## NbRu2Fe (110) (P4/mmm), slab thickness = 8.8 Å
LDA (VWN) results
remark: doubtful: it includes the strain energy of another functional's geometry
surface energy per unit area: 2.61 J/m2

## Ag3Cu (100) (P4/nmm), slab thickness = 5.7 Å
PBEsol results
surface energy per unit area: 1.26 J/m2